Calculated properties

[r2SCAN] rhombohedral Cl₆CsNa₂Y [R3] (remark: without LO-TO splitting): highest phonon wavenumber at q = 0 (without LO–TO splitting) = 268 cm⁻¹